Within r²SCAN-D4//ωB97X-D3(BJ), gaseous Hf(OH) (name: hydroxohafnium) (remark: not checked against measurements; not a one-electron transition, so may not be a spectrum's first strong band; more diffuse functions might bind the anion more; the ion is at best metastable) is found to have an anion VDE of 0.28 eV.